DFT-r2SCAN predicts that the H_{i}–La_{Hf} pair in monoclinic HfO2 (P21/c) (charge -2, atom: O with 2 Hf at 1.98 to 2.08 Å, 1 La at 2.28 Å and 1 O at 2.42 Å, 2.3 Å from the defect) has a ground-state q_Bader(O) of -1.28 e and an O Bader charge variation ΔQ with respect to the perfect lattice of 0.01 e.
r²SCAN on r²SCAN+rVV10 geometries gives a surface O atom (bonded to H and 2 La, and to Al of the adsorbate; 0.2 Å above the adsorbate-free surface's top heavy atom) beside the adsorbed product of the step O-H* + AlMe3 → O-AlMe2* + CH4 on hydroxylated hexagonal La2O3(0001), with 10.0 OH per nm² (coverage 0.83 per nm²) (remark: one of several forms of this termination; the surface is metastable, as it has a lower form; the product may have lower forms; a little less sure, as it converged slowly) a Bader charge on O in the core-hole state, including the charge of the hole of -0.89 e.